Simulation summary

Hf2CN (I4_1/amd, #141), (001) facet, film 9.1 angstroms in thickness
functional: rMS-RPBEl
remark: doubtful
work function: 2.6 eV

Pd6NiIn5 (Immm, #71)
functional: DFT (r2SCAN)
computed band gap: 0.0 eV

WPt2Ni2 (C2/m, #12), (110) facet, film 9.5 angstroms in thickness
functional: hybrid DFT (HSE06)
computed band gap: 0.0 eV

Na2AgCl3 (I4/mmm, #139)
functional: WC
remark: doubtful: it includes the strain energy of another functional's geometry
formation energy: -1.4 eV/atom